DFT results

When the initially bare NiSi(010) surface (Pnma, shortest axis b) at an adsorbed O coverage of 7.1 nm⁻² (surface area of 1.13 nm² per cell) is calculated with r2SCAN+rVV10 (remark: a rebuilt layer, which a real surface needn't reach; from a provisional projection; the starting surface has a lower form), the mean O-Si ICOHP (added O bonded to 2 Si) is -8.16 eV and the mean O-Si bond order ICOBI (added O bonded to 2 Si) is 0.73.